monoclinic Fe$_4$AlGe (C2/m) / DFT (r2SCAN) / relative change in magnetic moments Δm/m at ΔV/V = +1%: 0.68 %
tetragonal diiron boride (I4/mcm) / DFT (r2SCAN) / relative change in magnetic moments Δm/m at ΔV/V = +1%: 0.83 %
2H-BaCoO3 (P63/mmc) / DFT (r2SCAN) / relative change in magnetic moments Δm/m at ΔV/V = +1%: 0.07 %